Computed values

| Formula | Symmetry | Functional | Result |
|---|---|---|---|
| PdAg5Au6 | C2/m, no. 12 | DFT-r2SCAN | Re εr at 633 nm wavelength -11; Im(ε) at 633 nm 6.1 |
| ZrFeAl | Amm2, no. 38 | DFT-r2SCAN | ⟨V_Bader⟩(Zr) 15.7 Å³; ⟨V_Bader⟩(Fe) 17.8 Å³; ⟨V_Bader⟩(Al) 15.0 Å³ |
| DyNi2Ge2 | I4/mmm, no. 139 | DFT-r2SCAN | spectral width of the indefinite-permittivity range 0.00 eV; ⟨ε2^inter⟩ (800–2500 nm) 23 |
| TaW4Si10 | I4/mmm, no. 139 | DFT-r2SCAN | Re εr at 633 nm wavelength 23; Im(ε) at 633 nm 8.4 |